Calculated properties

| formula | space group | system | method | remark | result |
|---|---|---|---|---|---|
| tetragonal perovskite PbTiO3 | - | Ta_Ti center, 16.7% Ta | GGA-PBE | - | a-axis lattice constant 3.920 angstrom; c lattice constant 4.467 angstrom; avg. dopant–NN distance 1.856 angstrom; relative variation of the volume per atom -2.324 % |
| ScVAs2Cl2 | Pm, no. 6 | - | r2SCAN+rVV10 | - | calculated E_g (direct) 0.504 eV |
| W2MoSi6 | C2/m, no. 12 | (100) slab, 17.6 Å film | rev-vdW-DF2 | - | WF 5.00 eV |
| Ni2AlO4 | I41/amd | Co substituting for Ni, 1 in 8 | HSE | not the ground state | net spin magnetisation per cell 0.984 μ_B; highest spin moment of any atom 1.718 μ_B |
| Ba5SrGaBiO2 | Pmm2, no. 25 | - | r²SCAN | - | average bond length from Sr to its 2 closest atoms 2.666 angstrom |
| ordered W0.5Mo0.5Si2 | Cmmm, no. 65 | neutral V_Mo center, 36-atom cell, from the pure elements | GGA-PBEsol | - | energy of formation 3.75 eV |
| rock-salt NbC | Fm-3m | (001) surface, 6.7 Å film | GGA-PBE | - | near-Fermi-level density of states (DOS, window half-width ≈ 0.2 eV) 0.401 states/eV per atom |
| Li2TaNbO6 | R3 | neutral O vacancy (site 2 of 2), 40-atom cell, from the pure elements | GGA-PBEsol | - | energy of formation 6.35 eV |
| MgZnSnO4 | Pmc21, no. 26 | - | MACE-MPA-0 (machine-learned potential) | - | Hill shear modulus 47.27 GPa; E_VRH 127.0 GPa; highest Γ-point phonon frequency of the simulation cell 664.7 1/cm; ν (Hill average) 0.344; longitudinal wave velocity of the polycrystalline aggregate 6.046 km s⁻¹; transverse wave speed c_T in a polycrystalline solid 2.952 km s⁻¹ |
| CsCo2As2 | I4/mmm, no. 139 | - | r²SCAN | - | a-axis lattice constant 3.780 angstrom; c lattice constant 15.07 angstrom |
| Fe2CoNi | P4/mmm, no. 123 | (110) slab, 8.1 Å film | r²SCAN | - | WF 4.83 eV |
| H2CdO2 | P-3m1, no. 164 | two-dimensional crystal, 3 layers | LDA | - | cleavage energy 0.86 J/m² |
| YAl2Ge2 | P-3m1 | Bi substituting for Ge, 1 in 12 | r²SCAN | - | a-axis lattice constant 4.296 angstrom; c lattice constant 6.639 angstrom; ⟨d⟩ from the doped site to its 4 NNs 2.785 angstrom; relative variation of the volume per atom 3.058 % |
| SrHfCO | R3m, no. 160 | (11-20) slab, 5.2 Å film | MACE-MPA-0 (machine-learned potential) | - | surface formation energy 1.31 J/m² |
| RuSi2 | Fm-3m | - | optB88-vdW | - | mean atomic volume 15.8 Å3/atom |
| Ti2PdZn | P4/mmm, no. 123 | (110) slab, 4.5 Å film | GGA-PBEsol | - | near-Fermi-level density of states (DOS, window half-width ≈ 0.2 eV) 1.707 states/eV per atom |
| LaAlH6 | R-3m | - | GGA-PBEsol | - | formation enthalpy -0.39 eV per atom |
| Zr2ScN3 | Immm, no. 71 | - | GGA-PBE | doubtful: it includes the strain energy of another functional's geometry | E_mix (ref. ZrN and ScN, both Fm-3m) -34.42 meV/atom |
| ordered HfS0.25Se1.5Te0.25 | Pm, no. 6 | neutral Te_i center, 24-atom cell, from the pure elements | GGA-PBE | doubtful: it includes the strain energy of another functional's geometry | energy of formation 3.13 eV |
| PdZnAl4 | I422, no. 97 | (100) slab, 9.3 Å film | GGA-PBE | - | average distance from each atom to its closest neighbor 2.541 angstrom; film thickness (nucleus to nucleus) 7.253 angstrom; smallest interatomic separation 2.507 angstrom |
| K4ZnAs2 | R-3m, no. 166 | (11-20) slab, 11.4 Å film | PBE0@PBE | - | calculated E_g (direct) 1.785 eV |
| RbGeCl3 | P21/m, no. 11 | (100) slab, 10.9 Å film | HSE06@PBE | - | ionization energy 6.54 eV |
| ordered Sn0.5Si0.5Ge2Pb | Amm2, no. 38 | neutral Sn_Pb center, 32-atom cell, from the pure elements | LDA | doubtful: it includes the strain energy of another functional's geometry | energy of formation -0.24 eV |
| Ag2Al3 | C2/m, no. 12 | (001) slab, 15.0 Å film | r²SCAN | doubtful: it includes the strain energy of another functional's geometry | surface formation energy 1.01 J/m² |